Calculated properties

At the HSE level, Sc2GaAlO6 (space group P-6m2) shows a calculated smallest direct gap of 5.159 eV.
At the MACE-MPA-0+D3(BJ) (machine-learned potential) level, MgCu2SnTe4 (space group I-4) (-1.5% uniaxial strain along [001]) shows a volume of 29 Å³ per atom.
At the PBE0@PBE level, a 2D sheet of ordered Sn0.5Ge0.5Te shows a calculated band gap of 1.5 eV.
At the GGA-PBEsol level, Rh2P (space group Pnma) shows a density of 10.10 g/cm³, a mean distance to the nearest neighbour of 2.285 Å, a lattice constant a of 5.799 Å, a lattice constant b of 3.821 Å, a lattice constant c of 7.026 Å and a mean distance from the Rh site to its first shell of neighbours of 2.717 Å. Experimentally, Rh2P (cubic, Fm-3m) has a density of 9.13 g/cm³.
According to GGA-PBE, Pb3SeTe2 (space group P-6m2) has a volume of 34 Å³ per atom.
At the GGA-PBEsol level, KLuS2 (space group R-3m) shows a lowest optical phonon at the zone centre (negative if imaginary) of 99.80 cm⁻¹, a mean electronic relative permittivity of 5.156, a long-wavelength refractive index (mean over directions) of 2.271 and a birefringence (extraordinary less ordinary index) of -0.315.
According to PET-OMat-S (machine-learned potential), TaNb2VN4 (space group R3m) (at a pressure of 3 GPa) has a volume of 10 Å³ per atom.
At the GGA-PBEsol level, Ag3Cu3Sn2 (space group Pmm2) (-0.5% isotropic strain within the (001) plane) shows a longest distance from Cu to its first shell of neighbours of 3.044 Å and a strain normal to the (001) plane of 0.708 %.
According to GGA-PBEsol, MnGa2SiO6 (space group P-6m2) (remark: doubtful) has a spin polarisation near the Fermi level of 3.63 % and a largest spin moment on one atom of 3.884 μB.
According to GGA-PBE, BiAlO3 (space group R3m) has a volume of 12 Å³ per atom.
At the PET-OMAD-S (machine-learned potential) level, RuTiCN (space group P6_3mc) (at a pressure of 2 GPa) shows a volume of 10 Å³ per atom.
At the GGA-PBEsol level, 2H-AlN (at a pressure of 6 GPa) shows a mean electron mass of 0.30 electron masses.